Calculated properties

At the PBE0 level, CsPO₂F₂ [Pnma, #62] shows a magnetic moment of 0.0 μB per atom.
At the DFT (r2SCAN) level, strontium gallium sulfide (SrGa₂S₄) [Fddd, #70] shows a density of 3.56 g/cm³, an energy above competing phases of -51 meV/atom and a cohesive energy of 4.13 eV/atom.
According to DFT (r2SCAN), TiWBe4B4 [Cmmm] has a density of 6.30 g/cm³, a cohesive energy of 5.64 eV/atom and a states at Fermi level of 0.32 per eV per atom.
According to DFT (PBE), CaMn2B6 [Immm] has a magnetic moment of 0.0 μB per atom.
According to DFT (r2SCAN), intermetallic HfFe₂Pd₅ [P4/mmm, #123] has a largest atomic moment of 3.38 μB, a magnetisation of 0.71 T, a size of the spin polarisation at Fermi level of 76 % and a lead of parallel spins over the best other order of 13 meV per magnetic atom.
According to r2SCAN+U, tetragonal PbVO₃ has a bulk modulus of 65 GPa.
At the DFT (PBE) level, NdFe₂SiC [Cmcm, #63] (remark: 4f moments left out) shows a largest atomic moment of 0.75 μB, a magnetisation of 0.00 T, a size of the spin polarisation at Fermi level of 0.0 % and a lead of parallel spins over the best other order of -7 meV per magnetic atom.
According to DFT (PBE), lithium gallium oxide (LiGaO₂) [Pna2₁, #33] has a magnetic moment of 0.0 μB per atom.
According to HSEsol, sodium tin phosphide (NaSnP) [P6₃mc, #186] has a volume of 25 Å³ per atom.
According to DFT (r2SCAN), CrSbS₃ [Pnma, #62] has a spin polarisation of a current along its best direction of 0.0 %, a largest altermagnetic splitting of 0.00 eV, a mean altermagnetic splitting of 0.000 eV and a lead of the best altermagnetic order over the best other of -3.1 meV per magnetic atom.
According to r2SCAN+rVV10, thallium platinum sulfide (Tl₂Pt₃S₄) [P2/m, #10] has a formation energy of -0.5 eV per atom.
According to r2SCAN+rVV10, potassium titanium sulfide (K₆Ti₂S₉) [P1, #1] has a magnetic moment of 0.0 μB per atom.
According to DFT (r2SCAN), holmium copper sulfide (HoCuS₂) [Pnma, #62] (remark: 4f moments left out) has a magnetic moment of 0.0 μB per atom.
According to r2SCAN+rVV10, (SOCl₂)(PO₂Cl₃) [P1, #1] has a volume of 22 Å³ per atom.
At the DFT (r2SCAN) level, manganese palladium silicide (MnPdSi) [Pnma, #62] shows a formation energy of -0.5 eV per atom.
According to a fit to the RPA's screening (on r2SCAN's bands), BiB₂AsO₆ [P2₁, #4] has an inverse range of the screening of 1.11 Å⁻¹.